Relaxed structures from a DFT study of these cases:
- MoCl5 adsorbed on a full inhibitor layer of butanethiol (bound by BuSH → C4H9S* + ½ H2; 5.4 per nm²) on bare Pt(111)
- the reaction [C4H9S]* + MoCl5 → Cl* + [C4H9S]MoCl4 at a full inhibitor layer of butanethiol (bound by BuSH → C4H9S* + ½ H2; 5.4 per nm²) on bare Pt(111)
- the reaction MoCl5 → MoCl4* + Cl* at a full inhibitor layer of butanethiol (bound by BuSH → C4H9S* + ½ H2; 5.4 per nm²) on bare Pt(111)
- MoCl5 adsorbed on a full inhibitor layer of butanethiol (bound by BuSH → C4H9S* + ½ H2; 5.4 per nm²), less one molecule per cell, on bare Pt(111)
- the reaction [C4H9S]* + MoCl5 → Cl* + [C4H9S]MoCl4 at a full inhibitor layer of butanethiol (bound by BuSH → C4H9S* + ½ H2; 5.4 per nm²), less one molecule per cell, on bare Pt(111)
- the reaction MoCl5 → MoCl4* + Cl* at a full inhibitor layer of butanethiol (bound by BuSH → C4H9S* + ½ H2; 5.4 per nm²), less one molecule per cell, on bare Pt(111)

They can include metastable forms and reference structures, such as a clean host or a free molecule. Learned potentials proposed many of the starting structures, and made any amorphous part.

A slab (C28ClH63Pt100S7), relaxed in r2SCAN+rVV10 with the first 50 atoms held:
199
Lattice="13.878 0 0 -6.939 12.0187 0 0 0 30" pbc="T T F"
Pt 0 1.602 6
Pt 2.776 1.602 6
Pt 5.551 1.602 6
Pt 8.327 1.602 6
Pt 11.102 1.602 6
Pt -1.388 4.006 6
Pt 1.388 4.006 6
Pt 4.163 4.006 6
Pt 6.939 4.006 6
Pt 9.715 4.006 6
Pt -2.776 6.41 6
Pt 0 6.41 6
Pt 2.776 6.41 6
Pt 5.551 6.41 6
Pt 8.327 6.41 6
Pt -4.163 8.814 6
Pt -1.388 8.814 6
Pt 1.388 8.814 6
Pt 4.163 8.814 6
Pt 6.939 8.814 6
Pt -5.551 11.217 6
Pt -2.776 11.217 6
Pt 0 11.217 6
Pt 2.776 11.217 6
Pt 5.551 11.217 6
Pt 1.388 0.801 8.266
Pt 4.163 0.801 8.266
Pt 6.939 0.801 8.266
Pt 9.715 0.801 8.266
Pt 12.49 0.801 8.266
Pt 0 3.205 8.266
Pt 2.776 3.205 8.266
Pt 5.551 3.205 8.266
Pt 8.327 3.205 8.266
Pt 11.102 3.205 8.266
Pt -1.388 5.609 8.266
Pt 1.388 5.609 8.266
Pt 4.163 5.609 8.266
Pt 6.939 5.609 8.266
Pt 9.715 5.609 8.266
Pt -2.776 8.012 8.266
Pt 0 8.012 8.266
Pt 2.776 8.012 8.266
Pt 5.551 8.012 8.266
Pt 8.327 8.012 8.266
Pt -4.163 10.416 8.266
Pt -1.388 10.416 8.266
Pt 1.388 10.416 8.266
Pt 4.163 10.416 8.266
Pt 6.939 10.416 8.266
Pt 2.803 0.005 10.503
Pt 12.497 2.345 10.532
Pt 4.147 2.382 10.469
Pt 9.725 2.414 10.547
Pt 0.036 4.762 10.476
Pt 2.759 4.786 10.513
Pt 5.563 4.792 10.496
Pt 8.332 4.785 10.522
Pt 11.114 4.778 10.501
Pt -4.15 7.193 10.486
Pt -1.411 7.175 10.518
Pt 1.429 7.199 10.476
Pt 6.913 7.209 10.522
Pt 0.025 9.583 10.488
Pt 8.334 9.581 10.499
Pt -6.92 12.015 10.522
Pt -1.352 11.967 10.509
Pt 1.405 12.003 10.544
Pt 4.182 11.989 10.522
Pt 6.985 2.411 10.56
Pt 4.175 7.166 10.617
Pt -2.788 9.62 10.588
Pt 2.833 9.624 10.55
Pt 1.393 2.382 10.726
Pt 5.603 9.623 10.661
Pt 5.515 1.579 12.68
Pt 4.138 3.941 12.696
Pt -1.271 3.981 12.693
Pt 8.371 6.306 12.693
Pt 0.042 6.392 12.723
Pt -5.487 11.151 12.688
Pt 8.171 1.634 12.845
Pt 11.21 1.634 12.773
Pt -1.3 8.726 12.786
Pt 1.423 8.713 12.759
Pt -4.04 8.762 12.808
Pt 0.018 11.12 12.834
Pt 9.79 3.928 12.887
Pt 6.908 3.964 12.903
Pt -2.646 6.361 12.86
Pt 2.832 6.391 12.917
Pt 5.551 6.407 12.916
Pt 4.184 8.725 12.891
Pt 6.92 8.832 12.938
Pt 2.813 10.995 12.859
Pt -2.711 11.117 12.885
Pt 2.799 1.548 12.973
Pt 0.099 1.562 12.994
Pt 1.422 3.92 12.99
Pt 5.596 11.144 12.957
S 9.69 0.772 14.208
S 8.451 8.096 14.474
S 3.607 0.328 14.73
S 5.94 4.995 14.669
S 10.433 5.197 14.693
S 1.685 5.457 14.665
S 13.012 0.498 14.77
Cl -0.113 10.543 15.14
H 5.843 1.161 15.228
H -1.684 3.594 15.218
H -5.858 11.211 15.21
H 3.474 4.084 15.539
H -2.752 8.118 15.499
C 4.869 1.251 15.716
H 4.549 2.295 15.661
C -2.055 4.51 15.692
H -1.255 5.255 15.663
H 8.054 5.698 15.673
H -4.484 9.948 15.73
H 2.821 10.322 15.66
C -6.465 11.868 15.834
C 9.835 1.09 16.016
C 2.864 4.881 15.961
C 7.061 5.45 16.045
C -4.685 8.906 15.981
H 1.083 0.721 16.089
H 10.906 1.266 16.149
H 9.293 2.03 16.135
H 3.508 5.742 16.163
C -3.407 8.19 16.375
H 7.582 3.43 16.511
H 6.612 6.341 16.498
H -3.638 7.165 16.684
C 3.013 10.643 16.688
H 8.426 8.839 16.756
H 6.234 10.339 16.782
H 4.1 10.731 16.782
H 1.289 11.925 16.811
C 2.373 12.007 16.919
H 1.522 3.541 16.962
C 7.09 4.276 17.009
H -0.735 8.071 16.975
H 10.494 3.559 17.091
C 11.343 4.251 17.109
H -2.405 9.919 17.131
C 6.893 11.165 17.075
C 4.924 0.757 17.156
H 6.067 3.948 17.23
C 2.093 4.45 17.191
H -1.478 11.824 17.187
H 1.359 5.221 17.449
H -3.916 11.801 17.403
H -0.946 2.85 17.456
H 2.953 8.622 17.466
C -2.657 8.915 17.485
H 1.401 9.458 17.49
H 12.284 0.549 17.614
H -2.907 5.182 17.552
C 2.475 9.589 17.642
H -6.121 10.707 17.573
H 2.966 1.507 17.675
H 5.544 1.476 17.71
H 9.511 0.319 17.949
C 3.575 0.613 17.854
C -1.377 8.175 17.854
C -1.429 3.677 17.987
C 13.141 0.055 18.083
H 3.779 3.482 18.13
H -0.657 4.439 18.131
H 8.797 5.012 18.091
H -1.597 7.174 18.236
C 7.806 4.607 18.314
H -0.044 0.856 18.368
C 3.002 4.209 18.393
H -3.299 9.036 18.367
H 3.526 5.141 18.637
H -0.811 8.708 18.622
H 8.485 2.587 18.709
H 2.639 9.864 18.689
H 7.257 5.4 18.834
H 5.037 10.528 19.053
H 11.198 2.397 19.209
C 7.934 3.385 19.214
C 3.729 0.37 19.348
C 11.931 3.199 19.335
C 5.743 11.317 19.321
H 1.709 2.778 19.383
H 6.95 2.987 19.476
H -2.611 11.494 19.533
C 2.22 3.719 19.605
H 2.762 0.233 19.837
H 4.232 1.211 19.832
H 6.59 10.845 19.826
H 11.44 4.011 19.877
H 1.458 4.447 19.895
H -1.14 2.817 19.963
H 5.253 11.977 20.038
H 8.46 3.618 20.142
H 2.869 3.551 20.466
